Computed values

- orthorhombic Ca2NiPtGa [Imm2], at 6 GPa: r2SCAN+rVV10 near-Fermi-level density of states (DOS, window half-width ≈ 0.2 eV) 0.468 states/eV per atom
- tetragonal TaRu2Si [P4/mmm]: rSCAN near-Fermi-level density of states (DOS, window half-width ≈ 0.2 eV) 0.607 states/eV per atom, mean Fermi speed 4.776 10⁵ m/s
- hexagonal La3ZnAl3Si2 [P-62m]: r²SCAN near-Fermi-level density of states (DOS, window half-width ≈ 0.2 eV) 0.350 states/eV per atom
- tetragonal CaPtAl3 [I4mm]: PBEsol near-Fermi-level density of states (DOS, window half-width ≈ 0.2 eV) 0.428 states/eV per atom, Voigt–Reuss–Hill shear modulus 33.26 GPa, VRH-averaged elastic modulus E 88.18 GPa, elastic stiffness coefficient c11 116.6 GPa, elastic stiffness coefficient c12 50.06 GPa, elastic stiffness coefficient c13 75.84 GPa
- hexagonal AuIn [P63/mmc]: HSE06 near-Fermi-level density of states (DOS, window half-width ≈ 0.2 eV) 0.369 states/eV per atom, mean Fermi speed 11.76 10⁵ m/s
- AlScIrPt [F-43m]: LDA near-Fermi-level density of states (DOS, window half-width ≈ 0.2 eV) 0.572 states/eV per atom, mean Fermi speed 5.202 10⁵ m/s
- tetragonal BaAu2Sn2 [I4/mmm], applied [110]–[001] shear of +4.5%: PBEsol near-Fermi-level density of states (DOS, window half-width ≈ 0.2 eV) 0.459 states/eV per atom, strain energy per atom 4.532 meV per atom, shear stress τ 1.315 GPa
- Zr2VMo2 [R-3m]: PBEsol near-Fermi-level density of states (DOS, window half-width ≈ 0.2 eV) 1.151 states/eV per atom, Voigt–Reuss–Hill shear modulus 36.64 GPa, VRH-averaged elastic modulus E 102.1 GPa, elastic stiffness coefficient c11 194.4 GPa, elastic stiffness coefficient c12 127.8 GPa, elastic stiffness coefficient c13 138.3 GPa
- BaYZn4 [Immm]: LDA near-Fermi-level density of states (DOS, window half-width ≈ 0.2 eV) 0.770 states/eV per atom
- monoclinic V4Ni [C2/m], (001) plane strained biaxially by -3%: HSE06 near-Fermi-level density of states (DOS, window half-width ≈ 0.2 eV) 0.828 states/eV per atom, strain energy per atom 25.27 meV per atom, mean in-plane stress (negative in compression) -7.421 GPa
- Mo2N [P-31m]: SCAN+rVV10 near-Fermi-level density of states (DOS, window half-width ≈ 0.2 eV) 0.626 states/eV per atom
- Bi2Te3-type In2Te3, uniaxial ε_[11-20] = +4.5%, ε⊥ = 0: r2SCAN+D3(BJ)-ATM+SOC near-Fermi-level density of states (DOS, window half-width ≈ 0.2 eV) 0.259 states/eV per atom